Simulation summary

- Ti$_{4}$CO$_{5}$ (C2/m): DFT-r2SCAN formation energy -2.8 eV per atom